DFT results

Zr3V2S2Se8 (P3m1, no. 156) by PBE+D3(BJ) => mass density 5.519 g/cm³, ⟨d_NN⟩ 2.574 Å, a-axis length 3.576 Å, c-axis length 29.11 Å, average distance from the Zr site to its 6 nearest neighbors 2.637 Å